Computed values

SiBCN (amorphous, 8 at% H, model formula Si28B24N54C8H10), one Kr atom, static, min.-energy site, 1 cell, d(center–nearest atom) = 2.6 Å in pristine glass, min. contact d(Kr···H) = 2.64 Å | r2SCAN+rVV10 (remark: the glass is a bond-switching model) | guest harm. vib. freq. (highest, glass fixed) 120 1/cm | 2nd highest guest harmonic frequency in the frozen-host approximation 80 1/cm | guest harm. vib. freq. (3rd highest, glass fixed) 50 1/cm
aqueous cleavage of the Si-F bond of Si(OSiH3)3-F (a cluster model of fluorinated SiO2) by HO2⁻ (keeping its O-O bond), 3 extra explicit H2O, [etchant] = 1 M, associative pathway | B3LYP-D4/C-PCM (remark: this method missed its lab check) | increase in Gibbs energy at 25 °C across the pair of points setting the barrier in ωB97M-V 26.8 kJ/mol